DFT results

| Crystal | Symmetry | Method | Calculated band gap [eV] |
|---|---|---|---|
| hexagonal potassium nonahydridorhenate | P-62m, no. 189 | r2SCAN+D4 | 5.63 |